First-principles data

r2SCAN+rVV10 predicts that the reaction B-O + HCl → B-Cl + H-O of one molecule with one B-O bond in Si30B8O72 glass (a borosilicate with cation ratio B:Si = 4:15) (scission of one 1.37 Å bond chosen for its low-energy product, with 3 O around the attacked boron and 2 B subtending 130° at the leaving oxygen) (remark: not checked against measurements; the glass is a bond-switching model) has an energy of the unreacted molecule adjacent to the bond vs. the isolated molecule and guest-free glass of -0.43 eV. r2SCAN+rVV10 predicts that initially clean Rh(111) after adsorption of 1.3 N atoms per nm² (0.75 nm^2 surface supercell) (remark: its electronic state is in doubt; r2SCAN+rVV10's magnetism here may be an artefact) has a N_broken (back bonds, per cell) of 0. HSE06 gives Sc on Zr's site in monoclinic ZrO2 (P21/c) (charge +1, spin 1, about C1 symmetry, nucleus: Sc with 7 O at 2.10 to 2.22 Å, part of the defect, 2.16 Å from the atom with the most spin) (remark: transition-metal guests' couplings missed their lab check; a lower, rearranged state exists) an isotropic component of the ⁴⁵Sc hyperfine interaction of -11.9 MHz and an axial anisotropic part b of the scandium-45 hyperfine tensor (A∥ = a + 2b) of 0.54 MHz. detailed balance with unit sticking on r2SCAN+rVV10//rev-vdW-DF2 gives atomic F adsorbed on Al-terminated Ni2Al3(10-11) (remark: the same calculation in rev-vdW-DF2 missed its lab check on binding energies) a common logarithm of the desorption rate coefficient k_des in s⁻¹ at 200 °C of -47.7, a common logarithm of the desorption rate coefficient k_des in s⁻¹ at 300 °C of -36.9 and a common logarithm of the desorption rate coefficient k_des in s⁻¹ at 400 °C of -29.2. ωB97M-V//ωB97X-D3(BJ) predicts that the gas-phase addition of SiH4 to Mo((CH3)3CN)2(N(CH3)2)2 giving Mo((CH3)3CNH)((CH3)3CN)(N(CH3)2)2(SiH3) has a κ_Eckart (highest TS, 100 °C) of 1, a κ_Eckart (highest TS, 200 °C) of 1, a κ_Eckart (highest TS, 300 °C) of 1 and a κ_Eckart (highest TS, 400 °C) of 1. PBEsol on rescaled r2SCAN geometries predicts that an extra S atom in amorphous Ta2N (mean over cells, without zero-point energy) (remark: not checked against measurements; a most stable site has a host atom moved to another place, and a lower one may have been missed; a learned potential made the glass) has a solution energy per atom at the most stable site relative to triplet S2 gas of -3.07 eV. LAK on r2SCAN geometries gives an O atom (bonded to 2 In and 2 Ga; 2.93 Å from the defect) at interstitial H (charge -1; as H on metal; nearest metals Ga at 1.5 Å, In at 2.3 Å, Ga at 3.4 Å, Ga at 3.7 Å and Zn at 3.8 Å) in amorphous indium gallium zinc oxide with an atomic ratio of In:Ga:Zn = 3:2:1 (remark: such values missed their lab check; a learned potential made the glass; usually not the lowest form at this charge; includes a lasting rearrangement of the glass) a NQCC C_Q for ¹⁷O of 2.87 MHz. TASK on r2SCAN geometries predicts that P63mc 4H-SiC with 6.25% Pb occupancy of the C sublattice (3.0×10²¹ cm⁻³) (uncharged dopants in a regular array, each on a hexagonal site next to 4 silicon atoms, r2SCAN lattice as before doping, 3m symmetry at the dopant, SOC ignored) (remark: not checked against measurements; the structure may be peculiar to so small a cell; another form is close in energy, and other methods may prefer it; the doped cell is a semimetal; the conduction band edge is ill-defined) has a ΔE of the fourth-lowest split CBM level relative to the undoped CBM of 0.618 eV and a spectral weight of the fourth-lowest split conduction-band-edge level of 26 %. PBEsol predicts that TiO2 (P42/mnm) (rutile-type, (010)[001] shear, all other stress components relaxed) has a Cauchy shear stress at 1.4% shear strain of 1.68 GPa. r2SCAN+rVV10//rev-vdW-DF2 gives Ir(EtCp)(chd) adsorbed on Ir(211) precovered with 5.5 H per nm² (1.82 nm² cell, chd: 1,3-cyclohexadiene) (remark: the same calculation in rev-vdW-DF2 missed its lab check on clean surfaces; an adsorbate's ring lies on the surface, and has nearly left its metal) an E_ads (negative if bound) of -4.27 eV and a weakening of adsorption relative to the clean surface (positive if weaker) of 1.42 eV. r2SCAN predicts that Ni2Si (Pnma) (Co2Si structure with b < a < c, under uniaxial tensile stress in the [100] direction) has a strain energy at 1% tensile strain of 0.5 meV/atom, a strain energy at 2.5% tensile strain of 2.8 meV/atom, a strain energy at 3.8% tensile strain of 5.7 meV/atom, a strain energy at 4.4% tensile strain of 7.3 meV/atom, a strain energy at 5% tensile strain of 9.1 meV/atom and a strain energy at 6.2% tensile strain of 12.6 meV/atom. r2SCAN predicts that Si on Al's site in AlSb (F-43m) (charge -1, Si relaxed off the site, like an interstitial beside a vacancy) has a d(Si–Sb) for the 3 closest Sb neighboring Si or its starting site of 2.64 angstrom, a k_stretch(Si–Sb) for the 3 nearest Sb neighbouring Si or its starting site of 5.2 eV/Å², a d(Si–Al) for the nearest Al atom among the neighbours of Si and of its original site of 3.12 angstrom, a longitudinal spring constant between silicon and its nearest aluminum atom among the neighbors of its relaxed and initial positions of 0.3 eV/Å², a silicon–aluminum separation (2nd–3rd closest Al atoms neighbouring Si or its initial position) of 3.14 angstrom and a longitudinal force constant between Si and each of the 2nd to 3rd nearest Al atoms neighboring it or its starting site of 0.3 eV/Å². PBEsol ΔSCF on r2SCAN+rVV10 geometries predicts that a C atom (bonded to 2 O and C) of intact adsorbed acetic acid on pristine surface of amorphous Al2O3 (adsorbed at a surface density of 0.90 × 10¹⁴ per cm²) (remark: not checked against measurements; one small patch, and a learned potential made the glass; at best metastable, as a reacted form is lower; less sure, as electrons probably drifted into a level that the hole pulls down) has a C 1s core-level shift (CLS) from the line of C with bonds to 2 O and to C in gas-phase AcOH of 0.42 eV. rev-vdW-DF2 predicts that the Hf(NH2)F3*-to-Hf(HF)(NH)F2* step over the Hf/N-terminated HfN(100) facet (remark: this method puts whole depositions too far uphill) has a ΔE of reaction with adsorbates at infinite separation of 2.72 eV. HSE06 gives the aluminum–aluminum complex (Al_Si–Al_Si) in 4H-SiC (ground-state structure at each charge state q) (remark: the spin is unsure; not checked against measurements) a relaxation volume in charge state 0 of 7.2 Å3, a formation energy sensitivity to equibiaxial tensile strain in the (001) plane for the defect with charge 0, ∂E_form/∂ε of -114 meV/%, a lowest slope of formation energy vs. tensile strain among defect orientations, uniaxial stress along [100], charge 0 of -54 meV/% and a strain derivative of the defect formation energy for uniaxial stress along [100] (tensile strain positive), charge state 0, maximum over defect orientations of -28 meV/%. ωB97M-V/C-PCM//B3LYP-D4 gives aqueous Al-O scission with HF as the etching species (AlF2(H2O)-OAl(OH)2(H2O) cluster for Al2O3) (with 3 extra explicit water molecules and 1 M etchant, route where the new group first attaches to the metal) (remark: this method missed its lab check; includes the metal's uptake of water; the metal may hold too few waters; forms with a further bridge, which can be much lower, were left out) a G(reactant complex) − G(separated reactants) at 25 °C of -44.2 kJ mol⁻¹, a relative Gibbs energy of TS1 (Al-F formation, 25 °C, separated reactants taken as zero) of -16.4 kJ mol⁻¹, a Gibbs free energy of the intermediate (bond intact, new non-water ligand on the metal) relative to the separated reactants at 25 °C of -66.8 kJ mol⁻¹, a Gibbs energy at 25 °C of the second transition state, where the aluminum–oxygen bond breaks, referenced to infinitely separated reactants of -32.9 kJ mol⁻¹ and a Gibbs free energy change from the separated reactants to the product complex at 25 °C of -50.9 kJ mol⁻¹. PBEsol on HSE06 geometries predicts that the magnesium–sulfur complex (Mg_Hf–S_O) in monoclinic HfO2 (P21/c) (charge +1, spin 1/2, on the O site with 3 Hf at a mean 2.08 Å, about C1 symmetry, nucleus: O with 1 S at 1.61 Å, 2 Hf at 2.15 to 2.31 Å and 1 Mg at 2.47 Å, 1.61 Å from the atom with the most spin) (remark: this charge is never the stable one) has an isotropic hyperfine interaction with the oxygen-17 nucleus of -7.13 MHz, an anisotropic ¹⁷O hyperfine coupling constant b (A∥ = a + 2b) of -18.7 MHz, a ¹⁷O quadrupolar coupling constant CQ of -8.11 MHz and a ∫(ρ↑ − ρ↓) dV over the atom's Voronoi cell of 0.111 electrons. RPBE ΔSCF on r2SCAN+rVV10 geometries gives a C atom (bonded to 3 H and N; one of 4 alike) of intact adsorbed SiH2(NMe2)2 on clean Mo(110) (adsorbed at a surface density of 0.89 × 10¹⁴ per cm²) (remark: not checked against measurements) a core-level C 1s binding-energy shift (relative to C bonded to 3 H and N in gaseous SiH2(NMe2)2, after adding the adsorbate-free surface's work function) of -0.92 eV. r2SCAN gives germanium substituting for phosphorus in ordered Ga0.75Al0.25P (P-43m) (alloy with an ordered atomic arrangement) a net atomic charge of Ge from Bader analysis, defect charge state +1 of -0.56 e, a net atomic charge of Ge from Bader analysis, defect charge state 0 of -0.67 e and a net atomic charge of Ge from Bader analysis, defect charge state -1 of -0.93 e. B2GP-PLYP-D3(BJ)//ωB97X-D3(BJ) gives the gas-phase ion-pair formation e⁻ + Zr(NHtBu)(OMe)3 → Zr(OMe)3⁻ + NHtBu⁺ (rearranged) + e⁻ (remark: not checked against measurements) a thermochemical threshold at 0 K of 8.69 eV. LAK on r2SCAN geometries predicts that an O atom (bonded to 1 In, 1 Ga and 1 Zn; 3.92 Å from the defect) at an O vacancy with one H 4.4 Å away (charge -1; as H on metal; the missing O was bonded to 3 In; the metals nearest to the vacant site are In at 1.5 Å, In at 2.2 Å, Ga at 2.5 Å, In at 2.7 Å and In at 3.5 Å) in amorphous In-Ga-Zn oxide (In:Ga:Zn = 3:1:2) (remark: such values missed their lab check; a learned potential made the glass; it may ionize in a larger cell; metals trap two of the electrons, and in HSE06 such forms are almost never as stable as charge +1; includes a lasting rearrangement of the glass) has a NQCC C_Q for ¹⁷O of 4.88 MHz. HISS gives Mg on Ga's site next to a vacancy of Ga in wurtzite GaN (P63mc) (net spin 0 μB at charge 0 and 1 μB at charge -1, in a metastable form at charge -1) an offset ΔQ of the potential energy curve minima for charge states 0 and -1 of 2.22 amu^½ Å and a peak atomic displacement for the 0/-1 charge-state pair of 0.15 angstrom. HSE06 ΔSCF on r2SCAN geometries predicts that the platinum–sodium complex (Pt_Si–Na_i) in Si (charge -1, atom: Na with 9 Si at 2.51 to 2.85 Å and 1 Pt at 2.67 Å, part of the defect) (remark: such values missed their lab check, which had only other elements; the ground state's spin is unsure; one k-point can split like atoms by about 0.3 eV) has a Na 1s binding energy minus that of interstitial sodium in charge state +1 of -0.87 eV. HSE06 predicts that the aluminum–aluminum complex (Al_Si–Al_Si) in sinoite (Si2N2O) (charge 0, spin 1, about C1 symmetry, nucleus: O with 2 Si at 1.61 to 1.64 Å, 4.54 Å from the atom with the most spin) has a smallest-magnitude principal value of the ¹⁷O hyperfine tensor of -2.72 MHz, a principal component of A(¹⁷O) with the second-largest magnitude of -2.75 MHz, a principal component of A(¹⁷O) with the largest absolute value of -9.48 MHz and a core correction A1c to the ¹⁷O Fermi-contact hyperfine coupling of 1.66 MHz.